DFT results

According to hybrid DFT (HSE06), half-Heusler CdLiSb has a calculated band gap of 1.1 eV. According to r2SCANh, MgYKCl6 (space group No. 149) has a calculated band gap of 6.2 eV. At the DD-r2SCANH level, AlNaF4 (space group No. 63) shows a calculated band gap of 13.7 eV. According to HSEsol, TaAuCs2S4 (space group No. 70) has a calculated band gap of 3.1 eV. At the hybrid DFT (HSE06) level, Sr2PbF6 (space group P-3m1) shows a calculated band gap of 6.1 eV. At the hybrid DFT (HSE06) level, SrCsCl3 (space group No. 148) shows a calculated band gap of 6.5 eV. According to hybrid DFT (HSE06), delafossite AlCuO2 (space group No. 166) has a calculated band gap of 3.5 eV. At the hybrid DFT (HSE06) level, zinc-blende SrO shows a calculated band gap of 3.9 eV. Measurements on SrO (Fm-3m) find a band gap of 5.8 eV. At the DFT (PBE) level, CsKHfTe3 (space group Cmcm) shows a calculated band gap of 1.9 eV. At the DFT (r2SCAN) level, Sn6Na5 (space group No. 1) shows a calculated band gap of 0.0 eV. At the PBE0 level, orthorhombic BaF2 (space group Pnma) shows a calculated band gap of 9.9 eV. When BaF2 (fluorite, Fm-3m) is measured, the band gap is 10.59 eV (low temperature). According to DFT (PBE), Gd3Si5B (space group No. 189) has a calculated band gap of 0.0 eV.